Simulation summary

compound  space group  case  theory  remark  result  experiment
gas-phase dissociative electron attachment e⁻ + iPrCpH → C8H11⁻ (SMILES C[C](C)C1=CC=CC1) + H  -  parent molecule: 1-isopropylcyclopentadiene  B2GP-PLYP-D3(BJ)//ωB97X-D3(BJ)  not checked against measurements  0 K thermochemical limit for the reaction 2.74 eV  -
silver interstitial in amorphous Ta₅₀Si₂₀N₃₀  -  atom relaxed after insertion at the largest voids, unweighted mean over sites  r2SCAN meta-GGA  not checked against measurements; a learned potential made the glass; the glass settled further at some sites  E_sol vs. bulk Ag 1.24 eV  -
bare Ru(0001) versus amorphous HfO2 with 6.7 OH per nm²  -  initial uptake of tetrakis(tert-butoxo)hafnium after the inhibitor (dimethylamino)trimethylsilane (100 Pa; a full layer wherever it stays), precursor at 10 Pa  transition-state theory on rev-vdW-DF2//r2SCAN+rVV10 (no better than guessing on published processes)  this method missed its lab check on sticking probabilities; first steps on ideal surfaces, not a film's selectivity; one patch of a glass that a learned potential made; this approach missed its lab check on selectivity; uptake on HfO2 is rough; uptake on Ru(0001) may be too high  log10(R_Ru(0001)/R_HfO₂) for uptake at 150 °C 3.5; log10(R_Ru(0001)/R_HfO₂) for uptake at 250 °C 3.3  -
Rh(111) with an adatom  -  added Rh atom (originally bonded to 3 Rh) carrying 2 acac, surface unit cell of 1.55 nm²  r2SCAN+rVV10  its electronic state is in doubt; r2SCAN+rVV10's magnetism here may be an artefact  Bader charge of the Rh atom 0.89 e; total Bader charge of the ligands -1.65 e; outward displacement Δz of the rhodium atom 0.29 Å; smallest bond length linking the rhodium atom to the surface 2.63 Å; residual coordination number of the Rh atom to the surface 2  -
aqueous complexation reaction [Fe(H₂O)₆]3+ + C₂H₄N₄ = [Fe(C₂H₅N₄)(OH)(H₂O)₄]3+ + H₂O  -  ligand, in any protonation state: 3-amino-1,2,4-triazole  PBE0-D3(BJ)/SMD//B3LYP-D4 with no outer waters  the same calculation in ωB97M-V/SMD missed its lab check; the method's mean absolute error on like measurements is 8.8 log units  lg K for complex formation at 25 °C 6.8  -
amorphous Ga-Zn oxide (Ga:Zn = 1:1)  -  O vacancy (charge +1; the missing O was bonded to 2 Ga and 1 Zn; nearest metals Zn at 1.5 Å, Ga at 1.8 Å, Ga at 3.0 Å, Ga at 3.1 Å and Ga at 3.3 Å)  LAK on r2SCAN geometries  not checked against measurements; a learned potential made the glass; this form is never the stable one in HSE06  rms EPR linewidth ΔB_rms (whole pattern, In, Ga and H hyperfine structure) 91.6 mT; standard deviation σ of the entire In, Ga and H hyperfine pattern in ESR after removing the nucleus with the largest contribution 2.5 mT; participation ratio (PR) of the spin density as a fraction of a roughly 160-atom cell 0.039  -
the aqueous oxidation of the Si-Si bond of Si(SiH3)2(OH)-SiH3 (a cluster model of silicon) by HOCl  -  3 further explicit waters, etchant at 1 mol/L, one-step oxidation  ωB97M-V/C-PCM//B3LYP-D4  this method missed its lab check  ΔG_RC relative to isolated reactants (T = 25 °C) 25.6 kJ mol⁻¹; Gibbs energy of the transition state relative to the separated reactants (2 Si-O bonds form, Si-Si breaks, O-Cl breaks and 2 H transfers, 25 °C) 82.8 kJ/mol; Gibbs free energy of the product complex relative to the separated reactants at 25 °C -433.3 kJ mol⁻¹  -
cubic GaAs  -  Cu_Ga center, lowest-energy configuration for each charge state  HSE06 hybrid DFT  -  (-2/-1) thermodynamic transition level above the valence band edge 0.50 eV; pressure coefficient of ε(-1/-2) − E_V 8 meV/GPa; pressure coefficient of the (-1/-2) transition level relative to the conduction band, as depth below the CBM 109 meV/GPa  GaAs (F-43m): defect level above the valence band 0.156 eV (for Cu, acceptor, Ga site, described as doubly ionized acceptor)
free-standing (101) slab of polar orthorhombic (Pca21) HfO₂ with 8 cation layers  -  polar c axis, coverage of 1 HF per 36 Å² on each face  r2SCAN+rVV10  not checked against measurements  interlayer spacing between cation layers 1 and 2 (numbered from the positively polarized surface) 1.506 Å; interlayer spacing between cation layers 2 and 3 (numbered from the positively polarized surface) 1.930 Å; interlayer spacing between cation layers 3 and 4 (numbered from the positively polarized surface) 1.801 Å; interlayer spacing between cation layers 4 and 5 (numbered from the positively polarized surface) 1.859 Å; interlayer spacing between cation layers 5 and 6 (numbered from the positively polarized surface) 1.841 Å; interlayer spacing between cation layers 6 and 7 (numbered from the positively polarized surface) 1.908 Å  -
In-Ga-Zn oxide (amorphous, 5:1:6 metal atomic ratio)  -  O atom (bonded to 1 In and 3 Zn; 3.86 Å from the defect) at interstitial H (charge -1; as H on metal; nearest metals Zn at 1.9 Å, In at 2.0 Å, In at 2.2 Å, Zn at 3.2 Å and Ga at 3.3 Å)  r2SCAN meta-GGA  such values missed their lab check; a learned potential made the glass; usually not the lowest form at this charge  nuclear quadrupole coupling constant C_Q of ¹⁷O -2.56 MHz; asymmetry parameter η of the electric field gradient tensor 0.48  -
substitutional Zn on Al sites at the Σ3 (112)[1-10] STGB in CsCl-structured NiAl  -  solute concentration per unit boundary area: 2.49 nm⁻²  r2SCAN + Landauer transport  this method missed its lab check on pure metals' clean boundaries; may not be converged  additional specific resistance due to the solute 0.014 fΩ m²; areal resistance 0.305 fΩ m²; mean electron reflectance 24.2 %; Landauer conductance per unit area 0.7936 ×10¹⁵ S/m²  -
wurtzite GaN  P6₃mc, hexagonal  V_N–Cd_Ga complex, total spin moment of 0 μB in the +2 charge state and 1 μB in the +1 charge state  HSE06 hybrid DFT  one charge is never the lowest (negative U); such barriers missed their lab check, and real ones can be far lower  classical barrier for electron capture at charge state +2 (configuration-coordinate diagram) 0.70 eV; Marcus barrier height for electron trapping at the defect with charge +2 0.82 eV; classical hole capture barrier at charge +1 from the configuration coordinate diagram 0.01 eV; E_b (Marcus), hole capture, q = +1 0.01 eV  -
gas-phase reaction TeHPh → Te + C6H6  -  -  PBE0-D3(BJ)  not checked against measurements; the products need a change of spin  single-step enthalpy barrier at 298 K 123.5 kJ mol⁻¹; entropy change from reactants to transition state at 298 K and 1 bar, one step -14 J/(mol K)  -
Mo  Im-3m, cubic  constant hydrostatic P = −2 GPa, tension ∥ [111], other σ_ij relaxed, σ and ε referenced to the state under P alone  r2SCAN meta-GGA  not checked against measurements; in r2SCAN an instability sets in before the peak  ideal tensile strength (ITS, first local maximum in true stress) 31.3 GPa; ε_eng at peak tensile stress 25 %  -
a-SiO₂ with a surface OH coverage of 4.1 per nm²  -  reaction Ru(PhEt)(Et-chd) → Ru(PhEt)* + Et-chd (Ru(PhEt)(Et-chd) = (1-ethyl-1,4-cyclohexadiene)(ethylbenzene)ruthenium) at a full inhibitor layer of bis(dimethylamino)dimethylsilane (bound by SiMe2(NMe2)2 + H* → SiC4H12N* + C2H7N; 2.1 per nm²), less one molecule per cell,, 1.45 nm² surface unit cell  HSE06-D3(BJ)//r2SCAN+rVV10  not checked against measurements; one patch of a glass that a learned potential made; other bonds change too; the reference layer relaxed to a lower form; the slab has a lower form  energy of the adsorbed products relative to the separated reactants 0.88 eV; reaction energy from the separated reactants to the separated products 2.28 eV  -
S at the Σ5 (210)[001] symmetric tilt grain boundary in fcc Ag  -  one solute atom per 0.75 nm²  r2SCAN meta-GGA  not checked against measurements  energy change on moving the solute from a substitutional site in bulk Ag to its most stable site on either fracture surface -1.40 eV  -